Computed values

the filling of voids (a learned potential's choice of filling) gives La2TcO4 (lanthanum technetium oxide) (I4/mmm, #139) (element: O) a number of O atoms inserted per formula unit of 2.